Simulation summary

r²SCAN gives Rh2CoMn [Fm-3m, No. 225] a heat of formation of -0.16 eV atom⁻¹.
r²SCAN predicts that BeIr2USi [P4/nmm, No. 129] has a heat of formation of -0.84 eV atom⁻¹.
r²SCAN predicts that MgP2 [Pa-3, No. 205] has a heat of formation of -0.05 eV atom⁻¹.
HSE gives Zn3K2SiAs4 [C222, No. 21] a heat of formation of -0.41 eV atom⁻¹.
r²SCAN gives BaCdAu2(CN)6 [P1] a heat of formation of 0.04 eV atom⁻¹.
r²SCAN gives Be2ZnN2 [I-4m2, No. 119] a heat of formation of -0.80 eV atom⁻¹.
GGA-PBE gives In2CaAs2 [P63/mmc, No. 194] a heat of formation of -0.60 eV atom⁻¹.
HSE predicts that Bi4SnTe4 [P-3m1] has a heat of formation of -0.20 eV atom⁻¹.
r²SCAN gives Be5Ni2Co3 [P4/mmm, No. 123] (spin polarisation off) a heat of formation of -0.31 eV atom⁻¹.
r²SCAN+rVV10 predicts that CdTlBr3 [Cmcm, No. 63] has a heat of formation of -1.02 eV atom⁻¹.
r²SCAN+rVV10 gives SnRbI3 [Pm-3m, No. 221] a heat of formation of -0.96 eV atom⁻¹.
GGA-PBE predicts that TaNaF6 [Fm-3m, No. 225] has a heat of formation of -3.25 eV atom⁻¹.
r²SCAN+rVV10 gives Tl3PS4 [P21, No. 4] (spin polarisation off) a heat of formation of -0.47 eV atom⁻¹.
rev-vdW-DF2 predicts that PbICl [Pnma, No. 62] has a heat of formation of -0.99 eV atom⁻¹.
r²SCAN+U+rVV10 predicts that CoCrO2(OH)2 [Pmc21] has a heat of formation of -1.52 eV atom⁻¹.
r²SCAN+U predicts that MnSi2B2O8 [P321, No. 150] has a heat of formation of -2.76 eV atom⁻¹.